First-principles data

DD-RSH-CAM run on MgZn3Se4 (P-43m), Si on Se's site, an ordered alloy finished: Si–Zn nearest-neighbour bond length for charge 0 = 2.40 Å, Si dopant offset from the lattice site at q = 0 = 0.15 Å, Si–Zn nearest-neighbour bond length for charge -1 = 2.36 Å, Si dopant offset from the lattice site at q = -1 = 0.16 Å, Si–Zn nearest-neighbour bond length for charge -2 = 2.32 Å, Si dopant offset from the lattice site at q = -2 = 0.06 Å